First-principles data

amorphous InGaZnO4, Ga atom (bonded to 4 O at 1.84 to 1.88 Å), defect-free, quenched sample 6 by HSE06 on r2SCAN geometries (remark: such values missed their lab check; a learned potential made the glass) => quadrupole coupling C_Q of ⁷¹Ga 17.0 MHz
(101) surface of α-cristobalite SiO$_{2}$ with 4.9 Q³ silanols/nm², band of the O-H stretch of hydrogen-bonded OH bonded to Hf and Si (one mode per cell) at the reacting site before the step O-HfCl3* + N2H4 → O-HfCl2(NHNH2)* + HCl (earlier: HfCl4 binds at O-H and loses Cl as HCl), supercell cross-section 1.6 nm² by GGA-PBEsol => mean length of the stretching bonds 0.998 Å